Simulation summary

an independent-particle absorption spectrum (r2SCAN+U, shifted to HSE06's gap) gives Nb2V4O9 (P-3c1) (gap: HSE06, wavelength: 589, thickness: 30) a calculated blueshift of the optical absorption onset from the electronic band gap of 0.05 eV, a refractive index at a wavelength of 589 nm of 3.58 and a Δn(589 nm) of 0.759. r2SCAN gives Ta₂Ba₃O₅N₂ (No. 36) (gap: own, wavelength: 589, thickness: 500) a calculated blueshift of the optical absorption onset from the electronic band gap of 0.00 eV, a calculated Kane parameter Ep for the transition across the lowest direct bandgap of 1.24 eV, a refractive index at a wavelength of 589 nm of 2.44 and a Δn(589 nm) of 0.360.